DFT results

formula  symmetry  case  theory  remark  E_f [eV atom⁻¹]  observed
CrMoO₆  P4mm  -  DFT (PBEsol)  -  -1.7  -
VWSi₄  Cmmm  -  DFT (PBE)  doubtful: it includes the strain energy of another functional's geometry  -0.4  -
Pt2GeSi2  I4/mmm  -  MACE-MPA-0 (machine-learned potential)  doubtful: it relaxed to a cell whose proportions differ from the given one's by over 8%  -0.3  -
TiTaWAl9  Fmm2  -  DFT (PBE)  -  -0.3  -
zirconium disulfide (ZrS₂)  P4₂/nmc  -  WC  doubtful: it includes the strain energy of another functional's geometry  -1.4  ZrS2 (hexagonal, P-3m1): formation enthalpy -577.4 kJ/mol (298 K)
WSe3  Pm-3m  -  SevenNet-l3i5 (machine-learned potential)  -  0.4  -
HfSi5N8  Pm  -  PET-OMat-S (machine-learned potential)  -  -1.1  -
VS  P-6m2  -  DFT (PBEsol)  -  -1.1  VS (phase not stated): formation enthalpy -45 kcal/mol (298 K)
Ga₂InAl₂N₅  R3m  -  MACE-MPA-0+D3(BJ) (machine-learned potential)  -  -0.6  -
Sn₂Ge₅Pb  P3m1  -  DFT-LDA  doubtful: it includes the strain energy of another functional's geometry  0.2  -
CaCdIn10  P6/mmm  -  PET-OMAD-S (machine-learned potential)  -  0.0  -
VMo3N2  C2/m  -  PET-OMat-S (machine-learned potential)  -  -0.5  -
SbNbAs2F2  P-6m2  -  DFT-LDA  doubtful: it includes the strain energy of another functional's geometry  -0.9  -
Ta₅Hf₃C₈  R-3m  -  r2SCAN meta-GGA  -  -0.9  -
TiMo2ReTe8  P-6m2  -  rev-vdW-DF2  -  -0.2  -
Sr₂SnRuO₆  I4/m  -  WC  doubtful: it includes the strain energy of another functional's geometry  -2.1  -
TaNb₂C₃  C2/m  -  r2SCAN meta-GGA  -  -0.6  -
GaAlP₂  Cm  Cm-type order, 44% pairs of dissimilar atoms  DFT (PBEsol)  -  -0.5  -
Pb₂ZrNbO₆  Fm-3m  -  DFT (PBEsol)  -  -2.3  -
AgIn4  I4/mmm  -  DFT (PBE)  -  0.0  -
CoNiPAs  Pmm2  -  MACE-MPA-0 (machine-learned potential)  -  -0.3  -
Ba₄AlGa₃Si₄H₄  P3m1  -  DFT (PBEsol)  -  -0.5  -
Pd₃Cu₃Sn₂  R3m  -  DFT (PBE)  doubtful: it includes the strain energy of another functional's geometry  -0.1  -
KNiF₄  C2/m  -  PBE+U  -  -2.4  -